Q: What does r2SCAN+rVV10 give for P42/nmc ZrO2(100) on R-3c AlF3(01-12)?
A: The work of interfacial separation is 0.547 J m⁻², the minimum interfacial distance is 2.24 angstrom and the interface dipole potential is 0.529 eV.